DFT results

crystal, symmetry, system, theory, remark, highest optical phonon frequency at Γ [cm^-1]
Ba₂AlTaO₆, Fm3̄m, under 10 GPa, r2SCAN, without LO-TO splitting, 840